Simulation summary

We ran HSE06 hybrid DFT on Zn3Se2Te in I-4m2 (+3% uniaxial strain along [100]) and found that its theoretical band gap is 1.92 eV.
We ran optB88-vdW on tetragonal Co$_{3}$Ni$_{2}$ in P4/mmm, no. 123 and found that its theoretical band gap is 0.00 eV.
We ran HSE06 hybrid DFT on rhombohedral KRhSe$_{2}$ in R-3m, no. 166 (uniaxial strain ε = -2% along [0001]) and found that its theoretical band gap is 1.84 eV.
When ferruccite (NaBF$_{4}$) in Cmcm, no. 63 (+2.4% [001] uniaxial strain, lateral dimensions fixed) is calculated with WC, the theoretical band gap is 8.04 eV.
We ran HSE06 hybrid DFT on rhombohedral Mo$_{3}$S$_{5}$Se in R3, no. 146 and found that its theoretical band gap is 1.15 eV.
When rhombohedral Co$_{5}$PdNi$_{2}$ in R3m, no. 160 (15 GPa) is calculated with SOGGA, the theoretical band gap is 0.00 eV.
When tetragonal WFe$_{2}$Zn in P4/mmm, no. 123 is calculated with DFT (PBEsol), the theoretical band gap is 0.00 eV.
When orthorhombic CuGaO$_{2}$ in Fdd2, no. 43 is calculated with r²SCAN-L, the theoretical band gap is 0.00 eV. In experiments on CuGaO2 (phase not stated), the optical gap is 3.6 eV (direct absorption edge, at F and L points).
We ran WC on In4GaAsSb4 in Imm2 (+1.6% biaxial strain in the (001) plane) and found that its theoretical band gap is 0.00 eV.
When cubic NO$_{2}$ in Im-3, no. 204 is calculated with rev-vdW-DF2, the theoretical band gap is 2.69 eV.
When tetragonal RhCo$_{3}$Al$_{4}$ in P4/mmm, no. 123 (uniaxial strain ε = +2.25% along [001]) is calculated with revTPSS, the theoretical band gap is 0.00 eV.
We ran DFT (PBEsol) on Ti2Cr in I4/mmm (+3% biaxial strain in the (001) plane, other dimensions held) and found that its theoretical band gap is 0.00 eV.